DFT results

formula & symmetry & system & theory & remark & result & observed \\
\hline
ZrCu2Ge2 & I4/mmm & - & r2SCAN meta-GGA & - & volume 15.4 Å³ per atom & - \\
In2P3N7 & P-42_1m & - & QSGW & - & least direct gap by QSGW 4.36 eV & - \\
Y2Zr5O13 & P1 & - & HSE06 hybrid DFT & - & theoretical band gap 5.67 eV & - \\
Hf5Sb3As & P63/mcm & - & r2SCAN meta-GGA & - & shear modulus 54.8 GPa; Young's modulus 144 GPa & - \\
MgPdSe2 & P4_2/mmc & - & HSE06 hybrid DFT & - & theoretical least direct gap 2.04 eV; theoretical band gap with spin-orbit coupling 1.18 eV & - \\
BeZnSi2As4 & P222_1 & - & HSE06 hybrid DFT & - & theoretical band gap 1.59 eV & - \\
Sc2Zr10Ga4C7Br & R-3m & - & r2SCAN meta-GGA & - & share of the equilibrium shape on its main form of face 68 %; elongation of the equilibrium shape 1; sphericity of the equilibrium shape 0.64; formation energy of a 5 nm particle -0.771 eV per atom & - \\
Y3InSe5 & P2_1/m & - & r2SCAN+rVV10 & - & density 5.09 g/cm³; energy above competing phases 88 meV/atom; cohesive energy 5.05 eV/atom & - \\
Ca6MnN5 & P6_3/mcm & - & r2SCAN meta-GGA & - & largest atomic moment 1.63 μB; magnetisation 0.00 T; lead of parallel spins over the best other order -3 meV per magnetic atom & - \\
YSi & Pnma & - & r2SCAN meta-GGA & - & mean energy of a set of vacancies 2.19 eV & - \\
(110)-oriented ThHf2O6 surface & C2/m & - & r2SCAN meta-GGA & - & surface energy 1.09 J/m² & - \\
KSc8Hf4C9Cl6 & C2/m & - & r2SCAN meta-GGA & - & formation energy -1.41 eV per atom & - \\
HfTaN3 & Ibca & - & r2SCAN meta-GGA & - & theoretical band gap 1.09 eV & - \\
MgNi2 & P6_3/mmc & - & r2SCAN meta-GGA & - & formation energy -0.16 eV per atom & MgNi2 (MgNi2 type (C36), P63/mmc): formation enthalpy = -0.191 eV/atom (298 K) \\
ordered Mg0.5Zn0.5O & P4/mmm & - & an optimally tuned hybrid with spin-orbit coupling & - & theoretical band gap 4.58 eV & Mg0.5Zn0.5O (alloy): band gap = 4.5 eV (film, metastable solid solution) \\
Zn2(NH2)F3 & Pmmn & - & HSE06 hybrid DFT & - & theoretical least direct gap 5.12 eV; density 3.61 g/cm³; energy above competing phases 5 meV/atom & - \\
cubic Sm2O3 & - & - & DFT (PBEsol) & 4f moments left out & net magnetic moment 0.00 μB per atom & - \\
(110)-oriented Si15O8N14 surface & Cc & - & r2SCAN meta-GGA & - & surface energy 2.14 J/m² & - \\
Er2AgO4 & Cmce & - & r2SCAN meta-GGA & - & density 9.10 g/cm³; energy above competing phases 22 meV/atom & - \\
Ga2O3 & R-3m & - & r2SCAN+rVV10 & - & bulk modulus 92 GPa & Ga2O3 (β, C2/m): bulk modulus = 202 GPa \\
Sr4GeTe2 & Cc & - & r2SCAN+rVV10 & - & density 4.75 g/cm³; energy above competing phases 41 meV/atom; cohesive energy 3.82 eV/atom & - \\
ZnMoTeO6 & P2_12_12 & - & HSE06 hybrid DFT & - & theoretical band gap 4.13 eV & - \\
Cs2Sc12Ge3S12 & C2/m & - & r2SCAN meta-GGA & - & bulk modulus 61 GPa & - \\
TiTaFeCoAs2 & Pmn21 & (021) surface, no spin & r2SCAN meta-GGA & may be polar & surface energy 2.19 J/m² & - \\
Li3Mg13Al13As4Se8S20 & P-42m & - & r2SCAN meta-GGA & - & net magnetic moment 0.00 μB per atom & - \\
Co4Ni5Al & Cmmm & - & r2SCAN meta-GGA & - & formation energy -0.15 eV per atom & - \\
boron sillenite (Bi12BO20) & - & - & r2SCAN meta-GGA & - & net magnetic moment 0.03 μB per atom & - \\
(12-3)-oriented Ca2Ti5O9 surface & P-1 & - & r2SCAN+U & - & adsorption energy of CO on a metal or metalloid ion -2.64 eV & - \\
La3ZnInS7 & P63 & - & HSE06 hybrid DFT & - & theoretical least direct gap 3.50 eV; theoretical band gap with spin-orbit coupling 3.30 eV & - \\
CsNi20N4 & Cmmm & - & r2SCAN meta-GGA & - & theoretical band gap 0.00 eV & - \\
Lu15CoTi8O40 & P1 & no spin & r2SCANh & - & formation energy -3.54 eV per atom & - \\
NbTeBr & C2/m & - & r2SCAN+D4 & - & density 6.20 g/cm³; energy above competing phases 7 meV/atom; states at Fermi level 0.16 per eV per atom & - \\